Calculated properties

GGA-PBEsol gives NbSiC2 (space group P63mc) (remark: without LO-TO splitting) a highest Γ-point phonon frequency of 706 cm-1. PBE+U gives Ca₂CoGe₂O₇ (space group P4̄2₁m) a formation energy of -2.48 eV atom⁻¹. non-SCC DFTB (tight binding) predicts that w-BN (space group P63mc) (+2% uniaxial strain along [0001]) has an E_strain of 5.039 meV/atom and a uniaxial stress (+ tensile, − compressive) of 12.09 GPa. GGA-PBE gives Hg2SbCl (space group R3m) a mass per unit volume of 6.443 g/cm^3, a mean NN distance of 2.816 angstrom, a lattice parameter a of 4.804 angstrom, a cell parameter along the c axis of 21.60 angstrom and an average of the 4 shortest interatomic distances from the Sb site of 2.771 angstrom. GGA-PBE predicts that Ni₃Fe (space group Pmmn) has a magnetic moment of 1.16 μB per atom. Experiment gives Fe0.25Ni0.75 (Pm-3m) a saturation moment per atom of 1.22 μB (single crystal, 300 K, atomically ordered, volume magnetization). GLLB-SC gives ordered Ge₀.₃₁₂₅Si₀.₆₈₇₅ (space group Pm) ((001) biaxial strain, ε = -1%) an electron effective mass of 0.27 m_0. GGA-PBE predicts that HfZrTiSiO₈ (space group I4̄m2) ((001) biaxial strain, ε = -0.8%) has an E_strain of 1.839 meV/atom and an avg. in-plane stress (+ = tension) of -2.863 GPa. PW91 predicts that Cu₂InAlO₄ (space group P2/m) has a V/N of 12.2 Å3/atom. r2SCAN+D3(BJ) predicts that AlBN2 (space group P-3m1) has a calculated direct band gap of 2.674 eV. GGA-PBEsol predicts that FeCoMn2 (space group Fm-3m) has a V/N of 10.8 Å3/atom. PBE+D3(BJ) predicts that In₇P₆As (space group R3m) has a directionally averaged hole effective mass (harmonic mean) of 0.115 m_0. PW91 predicts that PdInSi (space group I4mm) has a density of states within about 0.2 eV of the Fermi energy of 0.409 states/eV per atom. GGA-PBE predicts that Ta₂SbVO₁₀ (space group Pm) has a directionally averaged hole effective mass (harmonic mean) of 1.802 m_0. LDA gives AlNb (space group P4/mmm) a V/N of 16.0 Å3/atom. SCAN predicts that Mg7Li (space group P-6m2) has a calculated energy gap of 0.00 eV. PET-OMat-S (machine-learned potential) predicts that ordered Hf₀.₅Ti₀.₅N (space group P4/mmm) has a lowest optical phonon frequency at Γ (imaginary shown as negative) of 196.2 cm-1. vdW-DF gives Sn₂SSeTe₂ (space group P3m1) (remark: doubtful: it includes the strain energy of another functional's geometry) a formation energy of -0.07 eV atom⁻¹. GGA-PBE predicts that HfZr2O6 (space group P-3m1) has a calculated energy gap of 3.42 eV. GGA-PBEsol gives scandium aluminate (ScAlO₃) (space group I4/mcm) (remark: without LO-TO splitting) a highest Γ-point phonon frequency of 907 cm-1. LDA gives rutile TiO2 (space group P42/mnm) (+1.5% biaxial strain in the (100) plane) a lowest optical phonon frequency at Γ (imaginary shown as negative) of 84.26 cm-1. GGA-PBE gives SnTiReTe₆ (space group Cm) a V/N of 30.8 Å3/atom. GGA-PBEsol gives Ge2Si (space group P3m1) (+0.75% uniaxial strain along [11-20]) a lattice parameter a of 3.963 angstrom, a cell parameter along the c axis of 19.35 angstrom, a mass per unit volume of 4.356 g/cm^3, a mean NN distance of 2.413 angstrom, a shortest Si nearest-neighbour distance of 2.399 angstrom and a longest Si–X distance (X = first-shell neighbor) of 2.425 angstrom. GGA-PBEsol predicts that ordered Ba₀.₅Sr₀.₅F₂ (space group P4/nmm) ((001) biaxial strain, ε = +0.5%) has a lattice parameter a of 4.217 angstrom, a cell parameter along the c axis of 11.92 angstrom, a mass per unit volume of 4.714 g/cm^3, a mean NN distance of 2.567 angstrom, a shortest Sr nearest-neighbour distance of 2.533 angstrom and a longest Sr–X distance (X = first-shell neighbor) of 2.538 angstrom. LDA predicts that perovskite cesium calcium fluoride has a calculated direct band gap of 7.316 eV.